formula, system, method, remark, bond length d(Cl-Ga) [Å], z coordinate relative to the highest non-hydrogen atom of the slab without adsorbate [Å]
"Si(100)-(2×1), with one H on each dimer atom", "Cl atom (in Cl3Ga; bonded to Ga; one of 2 alike) of reacted GaCl3 (inserted into a surface Si-Si bond), coverage 0.85 per nm²", r2SCAN+rVV10, other products may be lower, 2.15, 3.4